Computed values

crystal & space group & case & method & avg. 1NN radial relaxation around the defect (+ outward, − inward) [Å] & displacement d$_{max}$ of the most displaced host atom [Å] \\
\hline
ZrPtSi$_2$ & P2$_1$/m & neutral silicon-site vacancy (8-fold site), 32-atom cell & r2SCAN & -0.043 & 0.120 \\
NbRu$_3$Al$_2$ & P4/mmm & neutral niobium-site vacancy, 24-atom cell & r2SCAN & -0.021 & 0.073 \\
Cd$_5$HgSe$_3$Te$_3$ & P3m1 & neutral tellurium-site vacancy (site 2 of 3), 36-atom cell & HSE06 & -0.194 & 1.972 \\
YInSnBr6 & P312 & neutral Br vacancy, 27-atom cell & HSE06 & -0.161 & 0.658 \\
LiHAlPO5 & P-1 & neutral Li-on-Al antisite (site 1 of 2), 36-atom cell & r2SCAN & 0.110 & 0.163 \\
MgCdZn$_2$O$_4$ & R3m & neutral oxygen-site vacancy (next to 1 Cd and 3 Mg), 32-atom cell & r2SCAN & -0.043 & 0.365 \\
SrAg$_2$Al$_5$ & Immm & neutral aluminum-site vacancy (2-fold site), 32-atom cell & r2SCAN & -0.181 & 0.181 \\
Sr$_3$CaAl$_8$ & Cm & neutral aluminum-site vacancy (site 2 of 4), 36-atom cell & r2SCAN & 0.079 & 0.120 \\
MoPd$_6$Al & P4/mmm & neutral molybdenum-site vacancy, 32-atom cell & PBEsol & 0.019 & 0.057 \\
Sn$_2$PtS$_2$Se$_4$ & P3m1 & neutral sulfur on the selenium site (site 3 of 4), 63-atom cell & r2SCAN+rVV10 & -0.024 & 0.036 \\
AlB$_5$P$_5$As & Pm & neutral boron on the phosphorus site (site 5 of 5), 24-atom cell & r2SCAN & -0.041 & 0.235 \\
MgCdZn$_6$S$_8$ & P$\bar{4}$2m & neutral sulfur-site vacancy (next to 1 Mg and 3 Zn), 32-atom cell & r2SCAN & -0.190 & 0.694 \\
InAl$_3$As$_4$ & I2$_1$2$_1$2$_1$ & neutral arsenic-site vacancy (next to 3 Al and 1 In), 32-atom cell & r2SCAN & -0.132 & 1.009 \\
ZrIrAs & P31m & neutral As vacancy (next to 6 Ir and 3 Zr), 27-atom cell & r2SCAN & -0.182 & 0.462 \\
Ca$_2$AgZn$_3$Sn$_4$ & P$\bar{4}$m2 & neutral zinc on the tin site (site 1 of 3), 30-atom cell & r2SCAN & -0.163 & 0.187 \\
HfNiSi & R$\bar{3}$m & neutral hafnium on the nickel site (7-fold site), 36-atom cell & r2SCAN & 0.072 & 0.091 \\
Hf$_2$Te$_3$ & R$\bar{3}$ & neutral hafnium-site vacancy (8-fold site), 30-atom cell & r2SCAN & 0.006 & 0.103 \\
In$_4$PAs$_3$ & Pm & neutral phosphorus on the arsenic site (site 3 of 3), 32-atom cell & r2SCAN & -0.061 & 0.065 \\
CaAg$_2$Si$_2$ & I4/mmm & neutral calcium-site vacancy, 25-atom cell & r2SCAN & -0.009 & 0.025 \\
Ba$_6$HfO$_8$ & Fm$\bar{3}$m & neutral barium-site vacancy, 30-atom cell & r2SCAN & 0.190 & 0.207 \\
HfFePd$_6$ & P4/mmm & neutral iron on the palladium site (next to 4 Hf and 8 Pd), 32-atom cell & PBEsol & -0.024 & 0.046 \\
Sc$_5$BiTe$_4$ & Immm & neutral scandium-site vacancy (site 3 of 3), 30-atom cell & r2SCAN & -0.019 & 0.038 \\
Pb$_6$SnSSe$_6$ & Cm & neutral lead-site vacancy (site 3 of 6), 42-atom cell & r2SCAN & 0.075 & 0.156 \\
Hf$_4$C$_3$S & R$\bar{3}$m & neutral carbon on the sulfur site, 32-atom cell & r2SCAN & -0.183 & 0.190 \\
Al$_5$Ge & Cmmm & neutral germanium-site vacancy, 36-atom cell & r2SCAN & -0.068 & 0.126 \\
InGa$_6$N$_7$ & R3 & neutral nitrogen-site vacancy (site 3 of 3), 28-atom cell & r2SCAN & -0.030 & 0.077 \\
V$_2$IrCoSi$_2$ & Pm & neutral vanadium-site vacancy (site 4 of 8), 48-atom cell & r2SCAN & 0.002 & 0.102 \\
MgTi$_4$InC$_2$ & P$\bar{6}$m2 & neutral indium on the magnesium site, 32-atom cell & r2SCAN & -0.012 & 0.032 \\
Hf$_2$NbCr$_2$C$_5$ & R3m & neutral niobium-site vacancy, 40-atom cell & PBEsol & 0.018 & 0.288 \\
CsFeGaF$_6$ & P312 & neutral fluorine-site vacancy, 27-atom cell & r2SCAN & -0.143 & 1.259 \\
zinc-blende GaN & F$\bar{4}$3m & neutral gallium-site vacancy, 32-atom cell & PBEsol & 0.181 & 0.181 \\
Hf$_2$Se$_3$Te & P2/m & neutral selenium-site vacancy (site 3 of 3), 24-atom cell & r2SCAN+D3(BJ) & 0.071 & 0.134 \\